Al3CoSc6 in P21/m, no. 11 by DFT-r2SCAN → field gradient Vzz (Co) -2.39 ×10²¹ V/m², field gradient's asymmetry (Co) 0.43, quadrupole coupling size (Co) 24.2 MHz, highest NQR line (Co) 5.09 MHz